Calculated properties

An O atom (bonded to 1 Ga and 2 Zn; 3.85 Å from the defect) at an O vacancy holding one H (charge -1; as H on metal; the missing O was bonded to 1 Ga and 3 Zn; nearest metals Zn at 1.8 Å, Zn at 1.9 Å, Ga at 2.3 Å, Zn at 2.4 Å and Zn at 3.3 Å) in amorphous gallium-zinc oxide (1:2 Ga:Zn) was studied in HSE06 on r2SCAN geometries (remark: such values missed their lab check; a learned potential made the glass; metals trap two of the electrons, and in HSE06 such forms are almost never as stable as charge +1; includes a lasting rearrangement of the glass), where its quadrupole coupling C_Q of ¹⁷O equals 4.69 MHz.

Within r2SCAN, an additional iridium atom in the amorphous ZrO2 matrix (q = +1, ensemble mean over amorphous models, lowest-energy site in each) (remark: a learned potential made the glass) is found to have a Bader charge of Ir of 0.54 e and a net spin moment of 0.0 μB.

Within r2SCAN, an O atom (bonded to 4 Zn; 3.89 Å from the defect) at an O vacancy holding two H (charge 0; as two H on metals; the missing O was bonded to 4 Zn; nearest metals Zn at 1.6 Å, Zn at 2.1 Å, Zn at 2.1 Å, Zn at 2.7 Å and Zn at 3.5 Å) in amorphous Ga-Zn oxide (Ga:Zn = 1:5) (remark: not checked against measurements; a learned potential made the glass; includes a lasting rearrangement of the glass; with the core hole its sign may differ) is found to have an initial-state O 1s binding-energy shift (relative to its element's mean in the defect-free film) of 0.11 eV and an initial-state O 1s binding-energy shift (relative to the same atom without the defect) of -0.01 eV.

the reaction Mo((CH3)3CN)2Cl2* → Mo((CH3)3CN)2Cl* + Cl* on Mo(110) precovered with 6.8 Cl per nm² (in-plane cell area 1.75 nm²) was studied in r2SCAN+rVV10//rev-vdW-DF2 (remark: the same calculation in rev-vdW-DF2 missed its lab check on clean surfaces' barriers; an earlier saddle may be higher), where its energy of the transition state relative to the gas-phase reactant equals -2.00 eV.